According to r2SCAN + T-matrix and Boltzmann transport, a N interstitial defect in diamond cubic Si in Fd-3m, #227 (neutral charge state, 1 unpaired electron, defect concentration 1 × 10²⁰ cm⁻³) (remark: this method missed its lab check; leaves out scattering by the defect's spin or reorientation) has a lattice thermal conductivity κL at 200 K of 160 W/m·K, a lattice thermal conductivity κL at 400 K of 75.3 W/m·K and a lattice thermal conductivity κL at 600 K of 50.8 W/m·K.

At the PBEsol (partly with r2SCAN force constants) + T-matrix and Boltzmann transport level, Ta on the B site in c-BN (neutral defect with 2 unpaired electrons, concentration 1 × 10²⁰ cm⁻³) (remark: the same calculation in r2SCAN missed its lab check; leaves out scattering by the defect's spin or reorientation; rough, as a distortion around the defect is nearly unstable; the force constants are rough) shows a lattice thermal conductivity κL at 200 K of 353 W/m·K, a lattice thermal conductivity κL at 400 K of 288 W/m·K and a lattice thermal conductivity κL at 600 K of 246 W/m·K.